DFT results

DFT-r2SCAN gives a Ga atom (bonded to 5 O; to 4 O without the defect; 2.72 Å from the defect) at interstitial H (charge +1; as a hydroxyl; nearest metals Ga at 2.4 Å, Ga at 2.7 Å, Ga at 2.7 Å, Ga at 3.4 Å and In at 3.5 Å) in amorphous In-Ga-Zn oxide (In:Ga:Zn = 2:3:1) (remark: such values missed their lab check; a learned potential made the glass) a C_Q(⁷¹Ga) of 24.2 MHz and an electric field gradient asymmetry parameter of 0.23.

LAK on r2SCAN geometries gives a Ga atom (bonded to 4 O; 3.31 Å from the defect) at an O vacancy holding two H (charge 0; as two H on metals; the missing O was bonded to 3 Ga; nearest metals Ga at 1.7 Å, Ga at 1.9 Å, Ga at 2.3 Å, Ga at 3.3 Å and Ga at 3.4 Å) in amorphous Ga-Zn-O with Ga:Zn = 5:1 (remark: such values missed their lab check; a learned potential made the glass) a C_Q(⁷¹Ga) of -19.7 MHz.

DFT-r2SCAN predicts that a Ga atom (bonded to 4 O; 3.07 Å from the defect) at an O vacancy (charge +2; the missing O was bonded to 3 Ga; nearest metals Ga at 1.6 Å, Ga at 2.1 Å, Ga at 2.2 Å, Ga at 3.1 Å and Ga at 3.3 Å) in amorphous Ga2O3 (remark: such values missed their lab check; a learned potential made the glass; includes a lasting rearrangement of the glass; the sign means little, as η is near 1) has a C_Q(⁷¹Ga) of -14.4 MHz and an electric field gradient asymmetry parameter of 0.90.

r2SCAN with semicore states predicts that a Ga atom (bonded to 5 O at 1.86 to 2.10 Å) in amorphous In-Ga-O with In:Ga = 1:2 (defect-free, quenched sample 8) (remark: such values missed their lab check; a learned potential made the glass) has a C_Q(⁷¹Ga) of 25.8 MHz.

HSE06 on r2SCAN geometries gives a Ga atom (with a share of the trapped electrons; neighbours O at 1.89, 1.89 and 1.92 Å; nearest metal Ga at 2.45 Å; 2.78 Å from the defect) at interstitial H (charge -1; as a hydroxyl; nearest metals Ga at 2.3 Å, Ga at 2.8 Å, Ga at 2.8 Å, Ga at 2.8 Å and Ga at 3.2 Å) in amorphous In-Ga oxide (In:Ga = 1:5) (remark: such values missed their lab check; a learned potential made the glass; the structure isn't a minimum in HSE06; metals trap two of the electrons, and in HSE06 such forms are almost never as stable as charge +1) a C_Q(⁷¹Ga) of -25.5 MHz and an electric field gradient asymmetry parameter of 0.27.

DFT-r2SCAN predicts that a Ga atom (bonded to 4 O; 3.18 Å from the defect) at interstitial H (charge -1; as H on metal; nearest metals Ga at 1.6 Å, Zn at 1.8 Å, Ga at 2.9 Å, Ga at 3.2 Å and Zn at 3.2 Å) in amorphous Ga-Zn-O with Ga:Zn = 2:1 (remark: such values missed their lab check; a learned potential made the glass; usually not the lowest form at this charge) has a C_Q(⁷¹Ga) of 11.7 MHz and an electric field gradient asymmetry parameter of 0.16.

DFT-r2SCAN gives a Ga atom (bonded to 4 O; 3.36 Å from the defect) at an O vacancy with one H 2.8 Å away (charge -1; as H on metal; the missing O was bonded to 4 In; the metals nearest to the vacant site are In at 1.7 Å, In at 2.0 Å, In at 2.2 Å, In at 2.4 Å and Ga at 3.4 Å) in amorphous mixed oxide of indium, gallium and zinc in the atomic proportions 3:2:1 (remark: such values missed their lab check; a learned potential made the glass; it may ionize in a larger cell; metals trap two of the electrons, and in HSE06 such forms are almost never as stable as charge +1) a C_Q(⁷¹Ga) of 14.9 MHz and an electric field gradient asymmetry parameter of 0.65.

r2SCAN with semicore states gives a Ga atom (bonded to 4 O at 1.84 to 1.90 Å) in amorphous In-Ga-Zn oxide (In:Ga:Zn = 1:4:1) (defect-free, quenched sample 3) (remark: such values missed their lab check; a learned potential made the glass) a C_Q(⁷¹Ga) of 17.5 MHz.